Computed values

[r2SCAN] CaRhN (space group P4/mmm): resistivity times mean free path along worst axis = 47.8 ×10⁻¹⁶ Ω m²
[r2SCAN+rVV10] AgPbBr4 (space group P21/c): resistivity times mean free path along worst axis = 80.0 ×10⁻¹⁶ Ω m²